{"compound": "In2UCl6", "space_group": "P21/c, monoclinic", "method": "r²SCAN+U", "Cl 3p electron count per atom (filled states)": 5.3, "centroid of the occupied Cl 3p PDOS (E_VBM = 0) [eV]": -2.56}
{"compound": "Pd2InGa", "space_group": "P21, monoclinic", "method": "r2SCAN meta-GGA", "Pd 4d electron count per atom (filled states)": 9.3, "DOS-weighted average of E − EF over occupied Pd 4d states [eV]": -3.22, "In 5s electron count per atom (filled states)": 1.0, "DOS-weighted average of E − EF over occupied In 5s states [eV]": -6.16, "In 5p electron count per atom (filled states)": 2.0, "DOS-weighted average of E − EF over occupied In 5p states [eV]": -3.77}
{"compound": "Tl2Co3ScF12", "space_group": "C2/m, monoclinic", "method": "r²SCAN+U", "Sc 3d electron count per atom (filled states)": 1.0, "DOS-weighted average of E − EF over occupied Sc 3d states [eV]": -4.77, "F 2p electron count per atom (filled states)": 5.7, "DOS-weighted average of E − EF over occupied F 2p states [eV]": -4.08}
{"compound": "beta-niobium subnitride", "method": "r2SCAN meta-GGA", "Nb 4d electron count per atom (filled states)": 3.9, "DOS-weighted average of E − EF over occupied Nb 4d states [eV]": -2.94, "N 2p electron count per atom (filled states)": 4.0, "DOS-weighted average of E − EF over occupied N 2p states [eV]": -6.24}